Calculated properties

Cd_Si in alpha-quartz O2Si in P3_221 (charge -2, atom: O with 1 Si at 1.56 Å and 1 Cd at 2.12 Å, 2.1 Å from the defect) was studied in HSE06 ΔSCF on r2SCAN geometries (remark: such values missed their lab check), where its O 1s XPS chemical shift relative to the defect-free host equals -4.37 eV. Within LAK ΔSCF on r2SCAN geometries, an O atom (neighbours Ga at 1.83 Å (which has 4 O), In at 2.15 Å (6 O), In at 2.16 Å (5 O); 2.68 Å from the defect) at interstitial H (charge -1; as H on metal; nearest metals Zn at 1.7 Å, In at 1.9 Å, Zn at 2.6 Å, Ga at 2.8 Å and Ga at 3.0 Å) in a-InGaZnO4 (cooling rate 270 K/ps) (remark: not checked against measurements; a learned potential made the glass; usually not the lowest form at this charge; without the cell's charged background, about 0.2 eV higher per unit of positive charge) is found to have a XPS chemical shift ΔEb of the O 1s level relative to its mean in the defect-free film of -0.47 eV.